amorphous Ga-Zn oxide (Ga:Zn = 5:1), Ga atom (bonded to 4 O; 3.54 Å from the defect) at an O vacancy holding one H (charge +1; as H on metal; the missing O was bonded to 3 Ga; nearest metals Ga at 1.7 Å, Ga at 1.8 Å, Ga at 2.2 Å, Ga at 3.5 Å and Ga at 3.5 Å)
functional: r²SCAN
remark: not checked against measurements; a learned potential made the glass; without the cell's charged background, about 0.2 eV higher per unit of positive charge; with the core hole its sign may differ
Ga 1s XPS binding energy shift (initial-state approximation) referenced to the mean of all Ga sites in the defect-free film: -0.30 eV
Ga 1s binding energy shift in the initial-state approximation, relative to the same atom without the defect: -0.57 eV

low-density amorphous structure of InGaZnO4 at 5.24 grams per cubic centimetre, Ga atom (bonded to 4 O; 3.85 Å from the defect) at an O vacancy holding one H (charge +1; as H on metal; the missing O was bonded to 1 In, 1 Ga and 1 Zn; nearest metals Zn at 1.9 Å, In at 2.2 Å, Zn at 2.7 Å, Ga at 2.9 Å and In at 3.2 Å)
functional: r²SCAN
remark: not checked against measurements; a learned potential made the glass; without the cell's charged background, about 0.2 eV higher per unit of positive charge; with the core hole its sign may differ
Ga 1s XPS binding energy shift (initial-state approximation) referenced to the mean of all Ga sites in the defect-free film: 0.14 eV
Ga 1s binding energy shift in the initial-state approximation, relative to the same atom without the defect: 0.06 eV

amorphous 2:1:1 indium-gallium-zinc oxide, Ga atom (neighbours O at 1.82, 1.85 and 1.92 Å; H at 1.61 Å; nearest metal Zn at 2.79 Å; 1.61 Å from the defect) at an O vacancy holding one H (charge +1; as H on metal; the missing O was bonded to 1 Ga and 2 Zn; nearest metals Ga at 1.9 Å, Zn at 2.0 Å, Zn at 2.8 Å, Zn at 3.0 Å and Zn at 3.3 Å)
functional: r²SCAN
remark: not checked against measurements; a learned potential made the glass; without the cell's charged background, about 0.2 eV higher per unit of positive charge; with the core hole its sign may differ
Ga 1s XPS binding energy shift (initial-state approximation) referenced to the mean of all Ga sites in the defect-free film: 0.74 eV
Ga 1s binding energy shift in the initial-state approximation, relative to the same atom without the defect: 0.51 eV

amorphous Ga2O3, Ga atom (neighbours O at 1.86, 1.88, 2.04 and 2.16 Å; H at 1.64 Å; nearest metal Ga at 3.08 Å; 1.64 Å from the defect) at an O vacancy holding two H (charge +2; as one H on metal and a hydroxyl; the missing O was bonded to 3 Ga; nearest metals Ga at 1.8 Å, Ga at 1.8 Å, Ga at 2.6 Å, Ga at 3.1 Å and Ga at 3.5 Å)
functional: r²SCAN
remark: not checked against measurements; a learned potential made the glass; without the cell's charged background, about 0.2 eV higher per unit of positive charge; with the core hole its sign may differ
Ga 1s XPS binding energy shift (initial-state approximation) referenced to the mean of all Ga sites in the defect-free film: 0.83 eV
Ga 1s binding energy shift in the initial-state approximation, relative to the same atom without the defect: 0.41 eV

amorphous 1:3:2 indium-gallium-zinc oxide, Ga atom (bonded to 4 O; 2.85 Å from the defect) at an O vacancy (charge +2; the missing O was bonded to 3 Ga; nearest metals Ga at 2.3 Å, Ga at 2.6 Å, Ga at 2.8 Å, Ga at 2.8 Å and Zn at 2.9 Å)
functional: r²SCAN
remark: not checked against measurements; a learned potential made the glass; without the cell's charged background, about 0.2 eV higher per unit of positive charge; with the core hole its sign may differ
Ga 1s XPS binding energy shift (initial-state approximation) referenced to the mean of all Ga sites in the defect-free film: -0.43 eV
Ga 1s binding energy shift in the initial-state approximation, relative to the same atom without the defect: -0.04 eV

amorphous 1:4:1 indium-gallium-zinc oxide, Ga atom (bonded to 4 O; 3.66 Å from the defect) at interstitial H (charge -1; as H on metal; nearest metals Ga at 1.6 Å, Ga at 2.5 Å, In at 2.7 Å, Ga at 2.9 Å and Ga at 3.4 Å)
functional: r²SCAN
remark: not checked against measurements; a learned potential made the glass; usually not the lowest form at this charge; without the cell's charged background, about 0.2 eV higher per unit of positive charge; with the core hole its sign may differ
Ga 1s XPS binding energy shift (initial-state approximation) referenced to the mean of all Ga sites in the defect-free film: 0.09 eV
Ga 1s binding energy shift in the initial-state approximation, relative to the same atom without the defect: 0.10 eV

amorphous In-Ga-Zn oxide (In:Ga:Zn = 1:2:1), Ga atom (bonded to 4 O; 2.79 Å from the defect) at interstitial H (charge -1; as H on metal; nearest metals Ga at 1.6 Å, Ga at 2.4 Å, Ga at 2.7 Å, Ga at 2.8 Å and Zn at 3.4 Å)
functional: r²SCAN
remark: not checked against measurements; a learned potential made the glass; usually not the lowest form at this charge; without the cell's charged background, about 0.2 eV higher per unit of positive charge; with the core hole its sign may differ
Ga 1s XPS binding energy shift (initial-state approximation) referenced to the mean of all Ga sites in the defect-free film: -0.04 eV
Ga 1s binding energy shift in the initial-state approximation, relative to the same atom without the defect: -0.04 eV